| crystal | case | theory | remark | result |
|---|---|---|---|---|
| amorphous SiO2 with 4.1 OH per 100 Å² of surface | reaction O-[C5H10F3Si]* + Ru(EtCp)2 → O-Ru(EtCp)* + [C5H10F3Si]EtCp (Ru(EtCp)2 = bis(ethylcyclopentadienyl)ruthenium) at a full inhibitor layer of (dimethylamino)dimethyl(3,3,3-trifluoropropyl)silane (bound by SiMe2(C2H4CF3)(NMe2) + H* → SiC5H10F3* + C2H7N; 2.1 per nm²), less one molecule per cell,, slab cell with a surface area of 1.45 nm² | optB88-vdW//r²SCAN+rVV10 | not checked against measurements; a higher saddle may lie on the way; an unconfirmed saddle; one patch of a glass that a learned potential made; the slab has a lower form | transition-state energy (relative to the separated reactants) 2.26 eV; activation barrier (from the adsorbed state) 3.74 eV |
| bare ruthenium(0001) | reaction Ru(acac)2(CO)2 → Ru(acac)(CO)2* + acac* (Ru(acac)2(CO)2 = bis(acetylacetonato)dicarbonylruthenium) at a full inhibitor layer of acetic acid (bound by AcOH → C2H3O2* + ½ H2; 7.6 per nm²), slab cell with a surface area of 1.57 nm² | optB88-vdW//r²SCAN+rVV10 | not checked against measurements; a surface atom is drawn up, over an unknown barrier; from a constrained structure, not a true saddle | transition-state energy (relative to the separated reactants) 6.39 eV; activation barrier (from the adsorbed state) 7.10 eV; shift of the transition-state energy by the inhibitor (inhibited less uninhibited surface, each at its best site) 9.00 eV |
| amorphous Al2O3 with 7.2 OH per 100 Å² of surface | reaction O-H* + InCp → O-In* + CpH (InCp = (cyclopentadienyl)indium) at a full inhibitor layer of aniline (bound by aniline + OH* → C6H6N* + H2O; 4.5 per nm²), less one molecule per cell,, slab cell with a surface area of 1.11 nm² | rev-vdW-DF2//r²SCAN+rVV10 | not checked against measurements; one patch of a glass that a learned potential made; the slab has a lower form | transition-state energy (relative to the separated reactants) 0.59 eV; activation barrier (from the adsorbed state) 0.98 eV; shift of the transition-state energy by the inhibitor (inhibited less uninhibited surface, each at its best site) 0.63 eV; reaction energy (from the separated reactants to the adsorbed products) -0.72 eV; reaction energy (from the separated reactants to the separated products) -0.38 eV |
| pristine tetragonal W2N(001) adopting the β-Mo2N structure | reaction Ru(tmm)(CO)3 → Ru(tmm)(CO)2* + CO* (Ru(tmm)(CO)3 = tricarbonyl(trimethylenemethane)ruthenium), slab cell with a surface area of 1.46 nm² | optB88-vdW//r²SCAN+rVV10 | r2SCAN+rVV10 missed its lab check on barriers; an unconfirmed saddle; its electronic state is in doubt; the saddle may be that of another motion; the slab has a lower form | transition-state energy (relative to the separated reactants) -3.42 eV |
| bare copper(111) | reaction [C3H7O]* + HfCp(NMe2)3 → NMe2* + [C3H7O]Hf(C5H5)(NMe2)2 (HfCp(NMe2)3 = (cyclopentadienyl)tris(dimethylamido)hafnium) at a full inhibitor layer of isopropanol (bound by iPrOH → C3H7O* + ½ H2; 3.4 per nm²), slab cell with a surface area of 1.48 nm² | optB88-vdW//r²SCAN+rVV10 | not checked against measurements; an unconfirmed saddle | transition-state energy (relative to the separated reactants) 0.99 eV; activation barrier (from the adsorbed state) 1.85 eV |
| amorphous MoO3 with 4.1 OH per nm² (a model of molybdenum's native oxide) | reaction [C2H5O]* + HfCl4 → Cl* + [C2H5O]HfCl3 at a full inhibitor layer of ethanol (bound by EtOH + OH* → C2H5O* + H2O; 3.4 per nm²), 1.46 nm² cell | optB88-vdW//r²SCAN+rVV10 | not checked against measurements; from a constrained structure, not a true saddle; one patch of a glass that a learned potential made | transition-state energy (relative to the separated reactants) -0.65 eV; activation barrier (from the adsorbed state) 1.04 eV |
| hydroxylated wurtzite ZnO(0001) (5.6 bridging OH/nm²) | reaction O-[C3H9Si]* + MoO2Cl2 → O-MoOCl2(O[C3H9Si])* at a full inhibitor layer of (dimethylamino)trimethylsilane (bound by SiMe3(NMe2) + H* → SiC3H9* + C2H7N; 2.8 per nm²), less one molecule per cell,, slab cell with a surface area of 1.44 nm² | optB88-vdW//r²SCAN+rVV10 | not checked against measurements; an unconfirmed saddle; other bonds change too; the polar slab has an unscreened field | transition-state energy (relative to the separated reactants) -0.01 eV; activation barrier (from the adsorbed state) 2.23 eV |
| monoclinic HfO2(001) after amination to coverages of 3.8 nm⁻² bridging NH2 and 3.8 nm⁻² bridging OH | reaction N-H* + HfCl4 → N-HfCl3* + HCl at a full inhibitor layer of aniline (bound by aniline + NH2* → C6H6N* + NH3; 3.8 per nm²), less one molecule per cell,, slab cell with a surface area of 1.06 nm² | HSE06-D3(BJ)//r²SCAN+rVV10 | not checked against measurements; the slab has a lower form | transition-state energy (relative to the separated reactants) -0.83 eV; activation barrier (from the adsorbed state) 1.40 eV; shift of the transition-state energy by the inhibitor (inhibited less uninhibited surface, each at its best site) 0.35 eV; reaction energy (from the separated reactants to the adsorbed products) -1.30 eV; reaction energy (from the separated reactants to the separated products) -0.92 eV |
| bare tungsten(110) | reaction ZrCp(NMe2)3 → C11H22N3Zr* + H* (by C-H scission; ZrCp(NMe2)3 = (cyclopentadienyl)tris(dimethylamido)zirconium) at a full inhibitor layer of (dimethylamino)trimethylsilane (bound by SiMe3(NMe2) → SiC5H14N* + ½ H2; 2.0 per nm²), less one molecule per cell,, slab cell with a surface area of 1.48 nm² | rev-vdW-DF2//r²SCAN+rVV10 | not checked against measurements; an unconfirmed saddle | transition-state energy (relative to the separated reactants) -1.35 eV; activation barrier (from the adsorbed state) 0.43 eV; shift of the transition-state energy by the inhibitor (inhibited less uninhibited surface, each at its best site) 1.61 eV |
| bare iridium(111) | reaction HfCl4 → HfCl3* + Cl* at a full inhibitor layer of aniline (bound by aniline → aniline*; 1.3 per nm²), less one molecule per cell,, slab cell with a surface area of 1.59 nm² | r²SCAN+rVV10 | not checked against measurements | transition-state energy (relative to the separated reactants) -1.97 eV; activation barrier (from the adsorbed state) 0.50 eV; shift of the transition-state energy by the inhibitor (inhibited less uninhibited surface, each at its best site) -0.19 eV; reaction energy (from the separated reactants to the adsorbed products) -2.19 eV |
| bare Mo(110) | reaction MoF6 → MoF5* + F* at a full inhibitor layer of acetic acid (bound by AcOH → C2H3O* + O* + ½ H2; 3.9 per nm²), 1.54 nm² cell | optB88-vdW//r²SCAN+rVV10 | not checked against measurements; from a constrained structure, not a true saddle | transition-state energy (relative to the separated reactants) -0.99 eV; shift of the transition-state energy by the inhibitor (inhibited less uninhibited surface, each at its best site) 1.76 eV |
| bare rhodium(111) | reaction HfCl4 → HfCl3* + Cl* at a full inhibitor layer of butanethiol (bound by BuSH → C4H9S* + ½ H2; 7.0 per nm²), slab cell with a surface area of 0.99 nm² | rev-vdW-DF2//r²SCAN+rVV10 | not checked against measurements; a surface atom is drawn up, over an unknown barrier; its electronic state is in doubt; r2SCAN+rVV10's magnetism here may be an artefact; the top may be a constrained point on the way into the layer | transition-state energy (relative to the separated reactants) 5.35 eV; shift of the transition-state energy by the inhibitor (inhibited less uninhibited surface, each at its best site) 7.28 eV |